Simulation summary

1. In2AlGaSe4 (space group #121): BEEF-vdW V/N 28 A^3/atom
2. CoPdAgIn (space group Pmmm): DFT (PBEsol) (remark: doubtful: it relaxed to a cell whose proportions differ from the given one's by over 8%) V/N 15 A^3/atom
3. Sc3NiCu2 (space group #65), -1.5% biaxial strain in the (001) plane: DFT (PBEsol) (remark: without LO-TO splitting) maximum zone-center phonon frequency (no LO-TO splitting) 249 cm-1
4. CrSn2 (space group #180): AM05 (remark: not the ground state) density of electronic states g(E) within roughly 0.2 eV on either side of the Fermi level 0.818 states/eV per atom, spin polarization around the Fermi energy -1.60 %, maximum spin magnetic moment on a single atom 3.404 μB
5. LaHf2Ga2 (space group #139): AM05 formation energy from the elements -0.4 eV per atom
6. TaMnIrAl (space group #216): MACE-MPA-0 (machine-learned potential) polycrystalline longitudinal sound velocity 5.161 km/s, S-wave velocity of the polycrystalline material 2.591 km/s, Debye temperature from elastic constants 356.9 K
7. TaVIr2O8 (space group #71), +0.5% biaxial strain in the (001) plane: HSE06 hybrid DFT V/N 11 A^3/atom
8. Ta4AlW5 (space group #123): DFT-LDA density of electronic states g(E) within roughly 0.2 eV on either side of the Fermi level 0.718 states/eV per atom
9. Hf4Ta3WSi4 (space group #121): PET-OMat-S (machine-learned potential) GH 59.64 GPa, isotropic Young's modulus in the Voigt–Reuss–Hill (VRH) scheme 159.9 GPa, frequency of the highest optical mode at Γ in the computed cell 355.7 cm-1, VRH Poisson's ratio 0.341, polycrystalline longitudinal sound velocity 4.508 km/s, S-wave velocity of the polycrystalline material 2.215 km/s
10. Ca2NiPtGa (space group #44), at 4.5 GPa: r2SCAN meta-GGA min. optical phonon freq. at Γ (imag. as negative) 105.2 cm-1
11. Fr2Li3I5 (space group #12): SOGGA V/N 38 A^3/atom
12. InB3P2Sb2 (space group #35): optPBE-vdW (remark: doubtful: it includes the strain energy of another functional's geometry) formation energy from the elements 0.3 eV per atom
13. KLiCdTe2 (space group P3m1): DFT (PBEsol) (remark: doubtful) relative permittivity εr (electronic contribution, averaged over directions) 6.157, direction-averaged lattice contribution to the thermal conductivity at room temperature 1.677 W/m-K, in-plane (⊥ c) lattice thermal conductivity at room temperature 2.020 W/m-K, c-axis κ_lat at room temperature 0.991 W/m-K, isotropic average of the lattice thermal conductivity tensor at room temperature in the absence of isotopic disorder 1.701 W/m-K, directionally averaged long-wavelength refractive index 2.481
14. Sc3AgIr2 (space group P-3m1): PET-OMAD-S (machine-learned potential) bulk modulus 137 GPa
15. In4P3Bi (space group #215), on the lattice of In4As3Bi: HSE06 hybrid DFT computed E_gap 0.0 eV
16. NbPd2Pt (space group #139): PET-MAD-S 1.6 (machine-learned potential) frequency of the highest optical mode at Γ in the computed cell 211.6 cm-1, alloy formation enthalpy from the I4/mmm parent compounds NbPd3 and NbPt3 -6.223 meV per atom
17. FrLuO2 (space group P63/mmc): DFT-LDA V/N 17 A^3/atom
18. Mg3AlGaS6 (space group #160): r2SCAN meta-GGA V/N 21 A^3/atom
19. HgCd3Se4 (space group #215): r2SCAN meta-GGA min. optical phonon freq. at Γ (imag. as negative) 26.38 cm-1
20. CdZnSeTe (space group #156), -4.5% biaxial strain in the (0001) plane: HSE06 hybrid DFT V/N 27 A^3/atom
21. Y4AgAl3 (space group #47): DFT (PBEsol) bulk modulus 69 GPa
22. KMgBiBr6 (space group P312): PET-OMat-S (machine-learned potential) stiffness matrix element C44 4.47 GPa, VRH Poisson's ratio 0.313, polycrystalline longitudinal sound velocity 2.264 km/s, S-wave velocity of the polycrystalline material 1.181 km/s, Debye temperature from elastic constants 117.9 K
23. Sn4S5 (space group #87), +1.2% biaxial strain in the (110) plane: HSE06 hybrid DFT density of electronic states g(E) within roughly 0.2 eV on either side of the Fermi level 0.357 states/eV per atom, total energy per atom referenced to zero strain 1.731 meV per atom, average in-plane stress (σxx + σyy)/2 (tensile > 0) 0.961 GPa
24. MgPb3Ga4O10 (space group #1): r2SCAN meta-GGA Debye temperature from elastic constants 300.1 K